Calculated properties

[r²SCAN] BaBiBS4 [C2/m], (100) surface plane, terminated by S over Bi: average surface stress (f_xx + f_yy)/2 (positive in tension) = 0.4 N/m
[r²SCAN] cubic Laves phase NdPt2, (331) surface plane, terminated by a half-occupied layer of Pt over Nd: average surface stress (f_xx + f_yy)/2 (positive in tension) = 1.7 N/m